DFT results

Compound; Symmetry; Case; Functional; Remark; Result; measured
orthorhombic NiK2Te2; Immm, no. 71; -; HSE06 hybrid DFT; -; theoretical band-gap energy 1.28 eV; -
LaRhP; I-4m2; -; DFT (PBE); -; "volumetric mass density 7.27 g cm⁻³; decomposition energy ΔE_d (compound minus competing phases) 183 meV per atom; E_coh 5.57 eV/atom; density of states at the Fermi level 0.68 per eV per atom"; -
rhombohedral H6O13CaS3; R3c, no. 161; -; evGW0; -; theoretical band-gap energy 10.15 eV; -
tetragonal SnCo4BaO7; I-4, no. 82; -; PBE+U; -; theoretical band-gap energy 0.80 eV; -
hexagonal ZnNi3Ti3Si2; P-62m, no. 189; -; r2SCAN meta-GGA; -; "volumetric mass density 6.18 g cm⁻³; E_coh 4.96 eV/atom; density of states at the Fermi level 0.726 per eV per atom"; -
Zr3Rh5; Cmcm; -; r2SCAN meta-GGA; -; enthalpy of formation -0.86 eV/atom; -
monoclinic BaCl2O8; C2/m, no. 12; -; r2SCAN meta-GGA; -; "volumetric mass density 3.65 g cm⁻³; decomposition energy ΔE_d (compound minus competing phases) 86 meV per atom; E_coh 3.23 eV/atom"; BaCl2O8 (hexagonal): density = 3.681 g/cm³ (298 K)
monoclinic AlInTe3; Cc, no. 9; -; r2SCAN+rVV10; -; decomposition energy ΔE_d (compound minus competing phases) -3 meV per atom; -
Nb2Br5Cl3; Cc; no spin; r2SCAN+D4; -; enthalpy of formation -1.23 eV/atom; -
triclinic H7O17K3S4; P1, no. 1; -; G0W0@r2SCAN; -; theoretical E_g,dir − E_g (G0W0, no excitonic effects) 0.04 eV; -
LiAgCoF6; P42nm; -; r2SCAN meta-GGA; -; "maximum altermagnetic spin splitting 0.39 eV; mean altermagnetic band splitting 0.066 eV; energy by which the lowest altermagnetic ordering is favored over its best non-AM competitor 4.7 meV per magnetic atom"; -
tetragonal TiLaLiO4; I4mm, no. 107; -; HSE06 hybrid DFT; -; enthalpy of formation -3.08 eV/atom; -
tetragonal Ir5Co2Fe; I4/mmm, no. 139; -; r2SCAN meta-GGA; -; enthalpy of formation -0.01 eV/atom; -
orthorhombic Re2TiEr2Si3; Cmcm, no. 63; -; r2SCAN meta-GGA; 4f moments left out; magnetic moment per atom 0.00 μ_B/atom; -
monoclinic FeCuLi2O4; P2_1/m, no. 11; -; r2SCAN+U; -; "maximum atomic magnetic moment μ_max 3.95 μB; saturation magnetisation μ_0M_s 0.50 T; energy of the lowest non-ferromagnetic order relative to the ferromagnetic state -70 meV per magnetic atom"; -
hexagonal Co2Fe9Y3B4; P6/mmm, no. 191; -; r2SCAN meta-GGA; -; "maximum atomic magnetic moment μ_max 2.51 μB; saturation magnetisation μ_0M_s 0.57 T; magnitude of the spin polarisation of the Fermi-level density of states 53 %; energy of the lowest non-ferromagnetic order relative to the ferromagnetic state -35 meV per magnetic atom"; -